* Pd3V (#194), (0001) slab, d_slab = 6.6 Å: HISS (remark: doubtful: it includes the strain energy of another functional's geometry) γ_surf 1.15 J/m^2
* Ge6TeSe5 (#8), (0 1 0) slab, d_slab = 11.9 Å: r2SCAN meta-GGA calculated band-gap energy 1.01 eV